| crystal | space group | system | method | VBM depth below vacuum [eV] |
|---|---|---|---|---|
| orthorhombic potassium tetrafluorocuprate(II) | Cmce, orthorhombic | (001) surface plane, F termination above K2CuF2, from the bulk band edges | HSE06 hybrid DFT | 7.49 |
| (10-10) hexagonal In2CaP2 surface | P6_3/mmc, hexagonal | In (out of InP) termination above P (out of InP) and Ca, from the bulk band edges | r2SCAN meta-GGA | 3.05 |